Simulation summary

Task: estimate the transition-state theory on HSE06-D3(BJ)//r²SCAN+rVV10 result for the reaction C4H10O3P* + H2 → BuPO3H2 + H* at a full inhibitor layer of butylphosphonic acid (bound by BuPO3H2 + OH* → PC4H10O3* + H2O; 3.4 per nm²) on amorphous SiO2 surface with an OH density of 4.1 nm⁻² (A = 1.45 nm², P = 10 Pa) (remark: r2SCAN+rVV10 missed its lab check on layers' densities and losses; one patch of a glass that a learned potential made; the loss may only thin the layer; the slab has a lower form).
Answer: log10 of the net rate per site in s⁻¹ at 150 °C, ignoring competing reactions -15.0, log10 of the net rate per site in s⁻¹ at 250 °C, ignoring competing reactions -11.9, log10 of the net rate per site in s⁻¹ at 350 °C, ignoring competing reactions -9.9 and log10 of the net rate per site in s⁻¹ at 450 °C, ignoring competing reactions -8.4